Computed values

BiCuPd6 (P4/mmm, tetragonal) was studied in r2SCAN, where its lattice constant a equals 4.034 Å and its lattice constant c equals 7.713 Å.
Within r2SCAN, an arsenic-for-selenium substitution (As_Se) in HgCu2GeS3Se (Cm, monoclinic) (1 in every 4 substituted) is found to have a lattice constant a of 7.904 Å, a lattice constant b of 7.854 Å, a lattice constant c of 6.613 Å, a mean distance from the doped site to its 4 nearest neighbours of 2.400 Å and a change in volume per atom of -0.094 %.
GaIn2Ag3Se6 (C2, monoclinic) was studied in HSE06, where its lattice constant a equals 8.648 Å, its lattice constant b equals 11.62 Å and its lattice constant c equals 13.69 Å.
A sodium-for-lead substitution (Na_Pb) (site 1 of 2) in SnPb3Se4 (Cmmm, orthorhombic) (1 in every 12 substituted) was studied in PBEsol, where its lattice constant a equals 8.512 Å, its lattice constant b equals 12.10 Å, its lattice constant c equals 4.283 Å, its mean distance from the doped site to its 6 nearest neighbours equals 3.054 Å and its change in volume per atom equals -1.130 %.
Within r2SCAN, a sulfur-for-nitrogen substitution (S_N) (site 3 of 4) in Nb4Ta3C3N4 (P3m1, trigonal) (8.33% S-doped) is found to have a lattice constant a of 3.010 Å, a lattice constant c of 20.23 Å, a mean distance from the doped site to its 6 nearest neighbours of 2.381 Å and a change in volume per atom of 2.043 %.
Within PBEsol, Bi substituting for Hf (site 2 of 4) in Hf4Ti3C2N5 (R3m) (25% Bi) is found to have a lattice constant a of 3.142 Å, a lattice constant c of 57.96 Å, a mean distance from the doped site to its 6 nearest neighbours of 2.767 Å and a change in volume per atom of 9.664 %.
Ga2SeSTe (Cc, monoclinic) was studied in r2SCAN, where its lattice constant a equals 10.25 Å, its lattice constant b equals 10.20 Å, its lattice constant c equals 7.212 Å, its density equals 4.566 g/cm³, its mean distance to the nearest neighbour equals 2.387 Å and its β of the conventional cell equals 133.2 °.
Al3MnSc3Si2 (P31m, trigonal) was studied in r2SCAN (remark: not the ground state), where its lattice constant a equals 6.602 Å and its lattice constant c equals 4.042 Å.
As measured, U3O8 (orthorhombic, Amm2) has a density of 8.39 g/cm³ (theoretical density). U3O8 (Cmmm, orthorhombic) was studied in PBEsol, where its lattice constant a equals 6.934 Å, its lattice constant b equals 11.48 Å, its lattice constant c equals 4.125 Å, its density equals 8.516 g/cm³, its mean distance to the nearest neighbour equals 2.088 Å and its shortest distance between two atoms equals 2.062 Å.
Within r2SCAN, PtCs2H4 (P42/mnm, tetragonal) is found to have a lattice constant a of 6.201 Å and a lattice constant c of 8.759 Å.
An arsenic-for-sulfur substitution (As_S) in berndtite (SnS2) (P-3m1, trigonal) (1 in every 18 substituted) was studied in r2SCAN+D3(BJ), where its lattice constant a equals 3.694 Å, its lattice constant c equals 5.752 Å, its mean distance from the doped site to its 3 nearest neighbours equals 2.668 Å and its change in volume per atom equals -1.247 %.
Within r2SCAN, an aluminum-for-magnesium substitution (Al_Mg) (site 1 of 3) in SnGa2Mg3O8 (Cm, monoclinic) (1 in every 6 substituted) is found to have a lattice constant a of 17.05 Å, a lattice constant b of 3.272 Å, a lattice constant c of 5.639 Å, a mean distance from the doped site to its 4 nearest neighbours of 1.797 Å and a change in volume per atom of 0.228 %.